Within optPBE-vdW, Au incorporated on the Sn sublattice in A15 V3Sn (1 in 8) is found to have a DOS within ~0.4 eV of EF of 1.367 states/eV per atom.
Cd incorporated on the Ga sublattice (site 1 of 2) in Ag2Ga3Al6 in R-3m, rhombohedral (1 in 12) was studied in GGA-PBEsol, where its DOS within ~0.4 eV of EF equals 0.351 states/eV per atom.
As incorporated on the Se sublattice (site 2 of 2) in TaW4S8Se2 in P1, triclinic (1 in 4) was studied in rVV10 (remark: doubtful: the average over energy may be far from the value at the Fermi level itself, and can even change the other way), where its DOS within ~0.4 eV of EF equals 0.342 states/eV per atom.
Ba3SrPt2O9 in P-3m1, trigonal was studied in GGA-PBEsol, where its DOS within ~0.4 eV of EF equals 0.620 states/eV per atom.
Within GGA-PBEsol, Sc5Si3 in P6_3/mcm, hexagonal is found to have a DOS within ~0.4 eV of EF of 0.697 states/eV per atom.
Within HSE, SrCd6Zn4 in P-6m2 is found to have a DOS within ~0.4 eV of EF of 0.260 states/eV per atom.
TiNiPt2Al2 in Pm, monoclinic was studied in r2SCAN+rVV10 (remark: doubtful: the average over energy may be far from the value at the Fermi level itself, and can even change the other way), where its DOS within ~0.4 eV of EF equals 0.646 states/eV per atom.
Within r²SCAN, Ni substituting for Ag (5-fold site) in Sr2PdAg3Sb4 in P-4m2 (16.7% Ni) is found to have a DOS within ~0.4 eV of EF of 0.369 states/eV per atom.
Neutral Pd on the Au site (next to 1 Al, 7 Au and 4 Pd) in PdAu3Al in C2/m, monoclinic (30-atom cell) was studied in r2SCAN+SOC, where its DOS within ~0.4 eV of EF equals 0.308 states/eV per atom.
Within optB88-vdW, a neutral interstitial Cu atom in TaW3S5Se3 in P3m1, trigonal (36-atom cell) is found to have a DOS within ~0.4 eV of EF of 0.216 states/eV per atom.
Pb incorporated on the Ag sublattice (next to 5 Ag and 5 Sc) in Sc2AuAg3 in P4mm, tetragonal (1 in 12) was studied in GGA-PBEsol, where its DOS within ~0.4 eV of EF equals 0.324 states/eV per atom.
Mg4Ta3TiN8 in R-3m, rhombohedral was studied in r²SCAN, where its DOS within ~0.4 eV of EF equals 0.270 states/eV per atom.
A neutral O vacancy defect in Ba2PtInO6 in Fm-3m, cubic (30-atom cell) was studied in GGA-PBEsol, where its DOS within ~0.4 eV of EF equals 0.555 states/eV per atom.
Within GGA-PBEsol, neutral Cu on the Al site in ZrCuAl2 in C2/m, monoclinic (36-atom cell) is found to have a DOS within ~0.4 eV of EF of 0.426 states/eV per atom.
HfCuZn in P31m, trigonal was studied in r2SCAN+SOC, where its DOS within ~0.4 eV of EF equals 0.560 states/eV per atom.
Within HSE, Au incorporated on the Ti sublattice in corundum-type titanium(III) oxide (3.57% Au) (remark: doubtful: the cell isn't fully relaxed) is found to have a DOS within ~0.4 eV of EF of 0.143 states/eV per atom.
A neutral Mg vacancy (site 1 of 4) in Mg9In2Al in P4/mmm (48-atom cell) was studied in LDA, where its DOS within ~0.4 eV of EF equals 0.389 states/eV per atom.
A neutral B interstitial in SrPtAl2 in R-3m (32-atom cell) was studied in GGA-PBEsol, where its DOS within ~0.4 eV of EF equals 0.466 states/eV per atom.
NiSnSb in R-3m, rhombohedral was studied in LDA, where its DOS within ~0.4 eV of EF equals 0.508 states/eV per atom.
A neutral Sc vacancy defect in ScRh2NiB in P4/mmm, tetragonal (30-atom cell) was studied in r²SCAN, where its DOS within ~0.4 eV of EF equals 0.594 states/eV per atom.
Within TPSS, vanadium incorporated on the Si sublattice in NiSi2 (nickel disilicide) in Fm-3m, cubic (6.25% V) is found to have a DOS within ~0.4 eV of EF of 0.404 states/eV per atom.
Within OFR2, Cl incorporated on the O sublattice in Sr2MgRhO6 in R-3, rhombohedral (1 in 18) (remark: not the ground state) is found to have a DOS within ~0.4 eV of EF of 0.350 states/eV per atom, a spin polarisation near the Fermi level of -42.37 %, a net spin magnetisation per cell of 7.992 μ_B and a highest spin magnetic moment among all atomic sites of 1.274 μ_B.
Within GGA-PBEsol, IrNiSi4 in R-3m is found to have a DOS within ~0.4 eV of EF of 0.252 states/eV per atom.
ZrTaNi4 in F-43m was studied in r²SCAN, where its DOS within ~0.4 eV of EF equals 1.143 states/eV per atom.
ordered Mg0.5Zn0.5Au in Immm, orthorhombic was studied in GGA-PBEsol, where its DOS within ~0.4 eV of EF equals 0.242 states/eV per atom.
Y9Al3S2O in P-3m1, trigonal was studied in r²SCAN, where its DOS within ~0.4 eV of EF equals 0.610 states/eV per atom.
Si substituting for Pd in kotulskite (PdTe) in P63/mmc (1 in 16) was studied in GGA-PBEsol, where its DOS within ~0.4 eV of EF equals 0.520 states/eV per atom.
Au incorporated on the Pt sublattice in PtCu6 in R-3m, rhombohedral (1 in 4) was studied in HISS, where its DOS within ~0.4 eV of EF equals 0.208 states/eV per atom.
Within MS1, Zr incorporated on the Ti sublattice in Ti2Pd2InGa in P-6m2, hexagonal (1 in 12) is found to have a DOS within ~0.4 eV of EF of 0.647 states/eV per atom.
Within r²SCAN, a neutral interstitial N atom in TaTi2C2Si in P-3m1, trigonal (48-atom cell) is found to have a DOS within ~0.4 eV of EF of 0.266 states/eV per atom.
C substituting for B in W3B2 in P4/mbm (1 in 12) was studied in r2SCAN+SOC, where its DOS within ~0.4 eV of EF equals 0.416 states/eV per atom.
Within r2SCAN+SOC, neutral Bi on the In site in Pt9In2Bi in P4/mmm, tetragonal (24-atom cell) is found to have a DOS within ~0.4 eV of EF of 0.428 states/eV per atom.